Computed values

At the r²SCAN level, the (101) surface of PdTl2 (I4/mcm) (4.4 Å thick film) shows a density of states N(E) averaged over approximately EF ± 0.2 eV of 0.408 states/eV per atom.